HSE06 hybrid DFT gives Sb on Ga's site in β-Ga2O3 (C2/m) (charge +1, spin 1/2, on the Ga site with 6 O at a mean 2.00 Å, about Cs symmetry, nucleus: Sb with 6 O at 2.05 to 2.17 Å, part of the defect and with the most spin) (remark: this charge is never the stable one; the isotropic part lacks core polarization) an A_iso(¹²¹Sb) of 16963 MHz and a ¹²¹Sb dipolar hyperfine coupling T (A∥ = a_iso + 2T) of 8.37 MHz.